Calculated properties

Compound	Space group	Case	Theory	Remark	Result
Al3BN4	Imm2	-	GGA-PBEsol	-	hole effective mass (harmonic mean over directions) 1.040 mₑ
CO2	R-3c, no. 167	at p = 2 GPa	r2SCAN+D3(BJ)	-	lowest optical-branch frequency at the BZ center (negative for an imaginary mode) 45.18 cm^-1
H2Ca2O3	P-3m1, no. 164	[11-20] axis strained uniaxially by +1.6%	rev-vdW-DF2	-	absorption edge at α = 10 μm⁻¹ 4.986 eV; power reflection coefficient at 589 nm 8.258 %; index of refraction n for 589 nm light 1.806; extinction coefficient at 589 nm 0.000; index of refraction n for 193 nm light 1.905; extinction coefficient at 193 nm 0.424
cubic LaTiO3	-	-	LDA	-	electronic density of states near the Fermi level (within about 0.2 eV) 0.407 states/eV per atom
Mg3ZnV2O8	R-3m, no. 166	[0001] axis strained uniaxially by +1.2%	r²SCAN	-	net spin moment 0.14 Bohr magnetons per atom
YLuSi2	Amm2, no. 38	-	r²SCAN	-	length of lattice vector a 3.793 Å; unit-cell parameter b 4.215 Å; c 10.40 Å; mass per unit volume 6.390 g cm⁻³; average nearest-neighbor distance 2.697 Å
ZrRu3N4	Cmmm	at 12 GPa	GGA-PBEsol	-	electronic density of states near the Fermi level (within about 0.2 eV) 0.872 states/eV per atom
Ir2Pt3Ni2	R3m, no. 160	-	MACE-MPA-0 (machine-learned potential)	without LO-TO splitting	highest Γ-point phonon frequency 241 cm^-1